DFT results

cubic intermetallic NbCu7 (Fm-3m, cubic) by HSE06 (remark: doubtful) -> V/N 13.2 Å³/atom
trigonal SrGe2Te3 (P-3m1, trigonal) by PBEsol -> V/N 29.1 Å³/atom
triclinic C5H5N3Te (P-1, triclinic) by r²SCAN+rVV10 -> V/N 12.0 Å³/atom
orthorhombic Ga5N3PAs (Imm2, orthorhombic) by r²SCAN -> V/N 14.9 Å³/atom